Calculations on MnHg3 in P4/mmm with DFT (PBE) yield a ρ_calc of 12.74 g/cm³, a mean nearest-neighbor separation of 3.083 angstrom, an a-axis lattice constant of 4.518 angstrom, a lattice constant c of 4.195 angstrom and a mean distance d_avg of the 12 nearest atoms from the Hg site of 3.120 angstrom.
Calculations on rhombohedral Mg1 O3 Ti1 in R-3c, no. 167 (at a pressure of 3 GPa) with DFT (PBEsol) yield a ΔV/V of -1.458 %.